Calculated properties

[r2SCAN+rVV10] low-cristobalite SiO₂ (101) facet terminated by single silanols at 4.9/nm², surface O atom (bonded to Si, and to W of the adsorbate; 0.4 Å below the adsorbate-free surface's top heavy atom) beside the adsorbed product of the step O-H* + WCl5 → O-WCl4* + HCl, areal coverage of 0.61 per square nanometer (remark: the product may have lower forms): internuclear distance of the oxygen-silicon bond = 1.67 Å, surface–adsorbate O–W bond length = 1.80 Å
[RPBE at r2SCAN's lattice] β-Si₃N₄, Si_N-O_N, q = -1, point group C1: defect bond length d_O-Si (shortest) = 1.611 Å
[r2SCAN+rVV10] bare RuAl(110), O atom (in C3H9OSi; bonded to Si, and to 2 Al and Ru of the surface) of reacted SiMe3(OMe) (split into C3H9OSi (on Al and Ru) and CH3 (on Al and Ru)), coverage 1.00 per nm² (remark: other products may be lower): internuclear distance of the oxygen-silicon bond = 1.70 Å, minimum O–Al bond distance to the substrate = 1.96 Å, max. O-Al bond length (adsorbate-substrate) = 1.97 Å, bond length between adsorbate O and surface Ru = 2.33 Å, perpendicular height above the outermost heavy atom of the adsorbate-free substrate = 1.3 Å
[r2SCAN+rVV10] Si(100)-(2×1), with one OH and one H on each dimer, and every OH on the same side of the row, surface O atom (bonded to Si, and to Zr of the adsorbate; level with the adsorbate-free surface's top heavy atom) beside reacted Zr(NMe2)4 (turned into C8H25N4Zr (with H from the slab, on O)), coverage 0.85 per nm² (remark: other products may be lower): internuclear distance of the oxygen-silicon bond = 1.63 Å, surface–adsorbate O–Zr bond length = 1.99 Å
[HSE06 at r2SCAN's lattice] zinc-blende SiGe (F-43m), interstitial F next to interstitial O, an ordered alloy, charge -1, Cs symmetry (remark: the defect has a further local mode, which wasn't calculated): bond length r(O–Si) at the defect centre (64-site cell, one-point Brillouin-zone sampling) = 1.627 Å, bond length r(F–Si) at the defect centre (64-site cell, one-point Brillouin-zone sampling) = 1.778 Å
[r2SCAN+rVV10] Ir(111) surface with a 1/4 ML (2×2) oxygen overlayer in fcc hollow sites, surface O atom (bonded to 2 Si of the adsorbate; 1.3 Å above the adsorbate-free surface's top heavy atom) beside reacted Si2H6 (split into HOSi (with O from the slab, on Ir), 4 × H (on Ir) and SiH (on Ir and O)), areal coverage of 0.98 per square nanometer (remark: other products may be lower): surface–adsorbate O–Si bond length = 1.68 Å
[r2SCAN+rVV10] 4H-SiC(0001), with one OH on each top Si atom, surface O atom (bonded to Si, and to Hf of the adsorbate; level with the adsorbate-free surface's top heavy atom) beside the adsorbed product of the step O-H* + HfCl4 → O-HfCl3* + HCl, coverage 1.02 per nm² (remark: an idealized termination; the product may have lower forms): internuclear distance of the oxygen-silicon bond = 1.62 Å, surface–adsorbate O–Hf bond length = 1.97 Å